linear response in r2SCAN gives BaCaSi4 (I-4m2) (spin-orbit: if heavy) an electron-phonon coupling λ of 0.44.
linear response in r2SCAN gives Zr (R-3m, rhombohedral) (spin-orbit: if heavy) an electron-phonon coupling λ of 1.15. As measured, Zr (P63/mmc) has an electron–phonon coupling constant of 0.41 (empirical value).
linear response in r2SCAN predicts that the Y-Zn-Al compound YZn₁₀Al₂ (Fmmm, orthorhombic) has an electron-phonon coupling λ of 0.40.
linear response in r2SCAN gives PdBe2 (R-3m) (spin-orbit: if heavy) an electron-phonon coupling λ of 0.41.
linear response in r2SCAN gives hafnium titanium tantalum nitride (HfTi₂TaN₄) (P-3m1, trigonal) an electron-phonon coupling λ of 0.56.
linear response in r2SCAN gives ordered Hf₀.₅Zr₀.₅N (R-3m, rhombohedral) an electron-phonon coupling λ of 0.87.
linear response in r2SCAN predicts that ScNb4C4N (P3m1) has an electron-phonon coupling λ of 0.93.
linear response in r2SCAN predicts that lead terbium telluride (PbTb₅Te₅) (C2/m, monoclinic) has an electron-phonon coupling λ of 0.18.
linear response in r2SCAN predicts that magnesium molybdenum aluminum boride (MgMoAl₂B₈) (P6/mmm, hexagonal) has an electron-phonon coupling λ of 0.52.
linear response in PBEsol predicts that scandium beryllium boride (ScBeB₂) (Cmcm, orthorhombic) has an electron-phonon coupling λ of 0.25.
linear response in r2SCAN gives ScZr2 (Cmcm) (spin-orbit: if heavy) an electron-phonon coupling λ of 0.82.
linear response in r2SCAN predicts that Ru has an electron-phonon coupling λ of 0.47. When Ru (P63/mmc) is measured, the electron–phonon coupling constant is 0.4.